Formula, System, Method, Remark, Initial-state In 1s binding-energy shift (relative to its element's mean in the defect-free film) [eV], Initial-state In 1s binding-energy shift (relative to the same atom without the defect) [eV]
a-InGaZnO4 obtained at a quenching rate of 3 K ps⁻¹, "In atom (bonded to 6 O; 2.32 Å from the defect) at interstitial H (charge -1; as a hydroxyl; nearest metals In at 2.3 Å, Ga at 2.5 Å, In at 2.5 Å, Ga at 2.8 Å and Zn at 3.0 Å)", r2SCAN, "not checked against measurements; a learned potential made the glass; metals trap two of the electrons, and in HSE06 such forms are almost never as stable as charge +1; without the cell's charged background, about 0.2 eV higher per unit of positive charge; with the core hole its sign may differ", 0.21, 0.45